[r2SCAN+rVV10] In3SbS4 (Pnma, #62): calculated least direct gap = 1.73 eV
[HSE06] Hf7SrO15 (P-1, #2): calculated least direct gap = 5.91 eV
[r2SCAN+U] AgFeF5 (P-1): calculated least direct gap = 1.31 eV
[HSE06] Cu3CaO4 (Pm-3n, #223): calculated least direct gap = 2.77 eV, density = 5.69 g/cm³, energy above competing phases = 7 meV/atom
[HSE06] CeCs2O3 (Cmc21, #36): calculated least direct gap = 4.08 eV
[r²SCAN] MoY2N4 (P212121, #19): calculated least direct gap = 1.93 eV
[r2SCAN+rVV10] PtO(SeO4) (P-1): calculated least direct gap = 1.18 eV
[HSE06] TmScS3 (R3c) (remark: 4f levels left out): calculated least direct gap = 3.17 eV
[r²SCAN] SrSO4 (I41/a, #88): calculated least direct gap = 7.01 eV
[HSE06] RuLiO3 (R-3, #148): calculated least direct gap = 2.60 eV
[r2SCAN+rVV10] ZrCrSe3F (P-3m1, #164): calculated least direct gap = 1.26 eV
[r2SCAN+U+rVV10] Mo2NiO7 (P21/c, #14): calculated least direct gap = 2.40 eV